1. Sr7Mn4O13 (P21/c): r2SCAN+U bulk modulus K 91 GPa
2. tetragonal MnPd$_{9}$Y$_{2}$ (P4/mmm): r2SCAN meta-GGA minimum Mn–Pd interatomic distance 2.75 Å, d$_{NN}$(Pd–Pd) 2.75 Å, minimum Y–Pd interatomic distance 2.87 Å
3. BaVO2(SeO3)F (Pbca): HSE06 hybrid DFT calculated band gap 4.57 eV
4. trigonal Br$_{6}$InPbSb (P-31c): r2SCAN+rVV10 minimum Sb–Br interatomic distance 2.82 Å, minimum Pb–Br interatomic distance 3.03 Å, minimum In–Br interatomic distance 3.20 Å
5. tetragonal In$_{6}$LaZr (P4/mmm): r2SCAN meta-GGA unscreened free-electron (Drude) plasma energy 4.91 eV, lowest principal unscreened plasma frequency 4.83 eV, lowest plasmon frequency 12.26 eV, LSPR quality factor −ε′/ε″ (λ = 633 nm) 0.30, α$_{s}$ (opaque sample) 33 %, daylight transmittance of a 10 nm film 18 %
6. monoclinic As$_{2}$La$_{6}$S$_{3}$Si (C2/m): r2SCAN+rVV10 occupied As 4s band center relative to the Fermi level -10.39 eV, electron occupation of the 4p subshell per arsenic atom 3.7, occupied As 4p band center relative to the Fermi level -2.42 eV, electron occupation of the 3p subshell per sulfur atom 4.6, occupied S 3p band center relative to the Fermi level -4.28 eV
7. monoclinic Ag$_{2}$In$_{2}$S$_{6}$Si (Cc): r2SCAN shifted to the HSE06 gap index of refraction along b at a wavelength of 589 nm 2.53, n at 589 nm along the indicatrix axis 35° from the crystallographic c axis 2.56, refractive index for 589 nm light polarised at an angle of 15° to the a-axis 2.57
8. monoclinic ordered Rb$_{0.5}$K$_{0.5}$F$_{3}$ (C2/m): r2SCAN meta-GGA effective mass of electrons 0.33 m0
9. orthorhombic Mn$_{8}$Mo$_{3}$Si$_{8}$ (Pnma): r2SCAN meta-GGA volume 12.9 Å³/atom
10. Cr2Pd9Ag (P4/mmm): r2SCAN meta-GGA avg. Bader charge (Cr) 1.04 e, avg. Bader charge (Pd) -0.25 e, avg. Bader charge (Ag) 0.15 e
11. rhombohedral Ni$_{2}$O$_{6}$Sr$_{3}$ (R-3c): r2SCAN+U second-order elastic constant C$_{11}$ 228 GPa, second-order elastic constant C$_{12}$ 83.8 GPa, second-order elastic constant C$_{13}$ 64.1 GPa, second-order elastic constant C$_{33}$ 277 GPa, second-order elastic constant C$_{44}$ 61.4 GPa, second-order elastic constant C$_{14}$ 2.9 GPa
12. triclinic Cm$_{2}$Ge$_{2}$O$_{7}$ (P1): r2SCAN meta-GGA E$_{hull}$ 0.0 meV/atom, cohesive energy E$_{c}$ 5.88 eV atom⁻¹, crystal density 8.38 g/cm^3, total moment μ$_{tot}$ 0.00 μB per formula unit, SOC-corrected formation energy -2.663 eV atom⁻¹
13. hexagonal GePdTi (P-62m): r2SCAN meta-GGA Ti 3d projected DOS at the Fermi level (states/eV per Ti atom) 0.74, Pd 4d projected DOS at the Fermi level (states/eV per Pd atom) 0.15, Ge 4s projected DOS at the Fermi level (states/eV per Ge atom) 0.003, Ge 4p projected DOS at the Fermi level (states/eV per Ge atom) 0.15
14. monoclinic Te$_{2}$Zr (C2/m): r2SCAN+rVV10 Fermi-level DOS including spin-orbit effects 0.15 per eV per atom
15. orthorhombic GeScZn (Pnma): r2SCAN meta-GGA formation energy per atom -0.60 eV atom⁻¹
16. Sr2WMoO6 (P21/c): r2SCAN meta-GGA ⟨μ$_{spin}$(W)⟩ including induced moments 0.76 Bohr magnetons, ⟨μ$_{spin}$(Mo)⟩ including induced moments 2.39 Bohr magnetons